Calculated properties

Within r2SCAN+rVV10, the reaction MoO2(acac)2 → C10H13MoO6* + H* (by C-H scission; MoO2(acac)2 = bis(acetylacetonato)dioxomolybdenum) at a full inhibitor layer of acetic acid (bound by AcOH → C2H3O* + O* + ½ H2; 3.9 per nm²), less one molecule per cell, on bare Mo(110) (1.54 nm² cell) is found to have a transition-state C–H distance (reacting atoms) of 1.72 Å, a transition-state H–Mo distance (reacting atoms) of 2.04 Å and a transition-state C–Mo distance (reacting atoms) of 3.43 Å.

Within r2SCAN+rVV10, the reaction Hf(OiPr)4 → C12H27HfO4* + H* (by C-H scission; Hf(OiPr)4 = tetraisopropoxohafnium) at a full inhibitor layer of aniline (bound by aniline → C6H6N* + ½ H2; 2.0 per nm²) on W(110) (clean surface) (A = 1.48 nm² per cell) is found to have a transition-state C–H distance (reacting atoms) of 1.39 Å, a transition-state H–W distance (reacting atoms) of 1.83 Å and a transition-state C–W distance (reacting atoms) of 2.52 Å.

The reaction Hf(NMe2)4 → C8H23HfN4* + H* (by C-H scission; Hf(NMe2)4 = tetrakis(dimethylamido)hafnium) at a full inhibitor layer of 1,2,4-triazole (bound by triazole → C2H2N3* + ½ H2; 5.4 per nm²) on bare Cu(111) (1.48 nm² cell) was studied in r2SCAN+rVV10 (remark: the inhibitors move aside, over an unknown barrier), where its transition-state C–H distance (reacting atoms) equals 1.61 Å, its transition-state H–Cu distance (reacting atoms) equals 1.71 Å and its transition-state C–Cu distance (reacting atoms) equals 3.26 Å.

Within r2SCAN+rVV10, the reaction HfCp(NMe2)3 → C11H22HfN3* + H* (by C-H scission; HfCp(NMe2)3 = (cyclopentadienyl)tris(dimethylamido)hafnium) at a full inhibitor layer of hexafluoroacetylacetone (enol) (bound by Hhfac → C5HO2F6* + ½ H2; 2.5 per nm²), less one molecule per cell, on Ru(0001) (clean surface) (A = 1.57 nm² per cell) is found to have a transition-state C–H distance (reacting atoms) of 1.52 Å, a transition-state H–Ru distance (reacting atoms) of 1.95 Å and a transition-state C–Ru distance (reacting atoms) of 2.48 Å.